Compound; Symmetry; Case; Functional; Remark; Result
corundum (aluminum(III) oxide); -; (Mg_Al + Si_Al) complex, in its lowest form at each charge; DD-r2SCAN; not checked against measurements; "relaxation volume (charge 0) 0.8 Å³; slope of the formation energy with tensile biaxial strain in the (001) plane (charge 0) -19 meV/%; slope of the formation energy with tensile strain under uniaxial stress along [100] (charge 0) -7 meV/%"
zinc monoxide; -; (Sn_Zn + V_Zn) complex, in its lowest form at each charge; HSEsol; not checked against measurements; "relaxation volume (charge +2, Fermi level at the valence band top) 8.8 Å³; relaxation volume (charge +2, Fermi level at the conduction band bottom) 13.5 Å³; slope of the formation energy with tensile biaxial strain in the (001) plane (charge +2, Fermi level at the valence band top) -269 meV/%; slope of the formation energy with tensile strain under uniaxial stress along [100] (charge +2, Fermi level at the valence band top, minimum over orientations) -75 meV/%; slope of the formation energy with tensile strain under uniaxial stress along [100] (charge +2, Fermi level at the valence band top, maximum over orientations) -73 meV/%"
wurtzite GaN; P63mc; As on N's site next to Cd on Ga's site, in its lowest form at each charge; DD-r2SCAN; not checked against measurements; "relaxation volume (charge +1, Fermi level at the valence band top) 23.2 Å³; relaxation volume (charge +1, Fermi level at the conduction band bottom) 29.2 Å³; slope of the formation energy with tensile biaxial strain in the (001) plane (charge +1, Fermi level at the valence band top) -669 meV/%; slope of the formation energy with tensile strain under uniaxial stress along [100] (charge +1, Fermi level at the valence band top) -225 meV/%"
4H-SiC; P63mc; Ga on Si's site next to interstitial O, in its lowest form at each charge; DFT-r2SCAN; "the pair may not be bound; not checked against measurements"; "relaxation volume (charge -1, Fermi level at the valence band top) 14.7 Å³; relaxation volume (charge -1, Fermi level at the conduction band bottom) 14.3 Å³; slope of the formation energy with tensile biaxial strain in the (001) plane (charge -1, Fermi level at the valence band top) -449 meV/%; slope of the formation energy with tensile strain under uniaxial stress along [100] (charge -1, Fermi level at the valence band top, minimum over orientations) -246 meV/%; slope of the formation energy with tensile strain under uniaxial stress along [100] (charge -1, Fermi level at the valence band top, maximum over orientations) -47 meV/%"